Computed values

[HSE06 on r2SCAN geometries] amorphous In-Ga oxide (In:Ga = 1:5), O atom (bonded to 1 In and 2 Ga; 2.98 Å from the defect) at an O vacancy holding two H (charge 0; as two H on metals; the missing O was bonded to 1 In and 2 Ga; nearest metals Ga at 2.0 Å, In at 2.0 Å, Ga at 2.4 Å, Ga at 3.0 Å and Ga at 3.2 Å) (remark: such values missed their lab check; a learned potential made the glass): quadrupole coupling C_Q of ¹⁷O = 5.31 MHz